HSE run on m-HfO2, Ir-on-Hf substitution (IrHf), charge -2, spin 1/2, about C1 symmetry, nucleus: Hf with 7 O at 2.04 to 2.21 Å, 3.56 Å from the atom with the most spin (remark: hardly checked against measurements for such a metal; this charge is never the stable one; the isotropic part lacks core polarization) finished: Hf-177 isotropic HFCC = 4.97 MHz, ¹⁷⁷Hf anisotropic hyperfine parameter b (A∥ = a + 2b) = 0.43 MHz
PBEsol on HSE06 geometries run on HfZrO4 [Pc], Ti-Ga pair (TiHf–GaHf), polar orthorhombic phase, Hf and Zr in alternate (001) planes, charge 0, spin 1/2, about C1 symmetry, nucleus: Hf with 7 O at 2.10 to 2.28 Å, 3.5 Å from the atom with the most spin (remark: hardly checked against measurements for such a metal; a lower, rearranged state exists; the isotropic part lacks core polarization) finished: Hf-177 isotropic HFCC = -13.2 MHz, ¹⁷⁷Hf anisotropic hyperfine parameter b (A∥ = a + 2b) = 0.29 MHz
DD-PBE0 on HSE06 geometries run on wurtzite AlN [P6_3mc], Ti-Hf pair (TiAl–HfAl), charge +1, spin 1/2, about Cs symmetry, nucleus: Hf with 5 N at 2.01 to 2.90 Å, part of the defect, 3.15 Å from the atom with the most spin (remark: hardly checked against measurements for such a metal; the isotropic part lacks core polarization) finished: Hf-177 isotropic HFCC = -4.53 MHz, ¹⁷⁷Hf anisotropic hyperfine parameter b (A∥ = a + 2b) = 1.59 MHz
PBEsol on HSE06 geometries run on corundum (Al2O3), Hf-Ga pair (HfAl–GaAl), charge 0, spin 1/2, about C3 symmetry, nucleus: Hf with 6 O at 2.04 to 2.09 Å, part of the defect, 2.67 Å from the atom with the most spin (remark: hardly checked against measurements for such a metal; this charge is never the stable one; the orbital term is left out, and may be large; the isotropic part lacks core polarization) finished: Hf-177 isotropic HFCC = 38.0 MHz, ¹⁷⁷Hf anisotropic hyperfine parameter b (A∥ = a + 2b) = 6.25 MHz
r²SCAN on HSE06 geometries run on β-Si3N4 [P63/m], Hf on Si's site next to Mg on Si's site, charge -1, spin 1/2, about Cs symmetry, nucleus: Hf with 5 N at 1.98 to 2.64 Å, part of the defect, 1.98 Å from the atom with the most spin (remark: the isotropic part lacks core polarization) finished: Hf-177 isotropic HFCC = -26.8 MHz, ¹⁷⁷Hf anisotropic hyperfine parameter b (A∥ = a + 2b) = 7.32 MHz
r²SCAN on HSE06 geometries run on HfSiO4 [I41/amd], Y on Hf's site next to interstitial H, charge +1, spin 1/2, about C1 symmetry, nucleus: Hf with 8 O at 2.05 to 2.30 Å, 2.18 Å from the atom with the most spin (remark: the isotropic part lacks core polarization) finished: Hf-177 isotropic HFCC = -13.4 MHz, ¹⁷⁷Hf anisotropic hyperfine parameter b (A∥ = a + 2b) = -0.56 MHz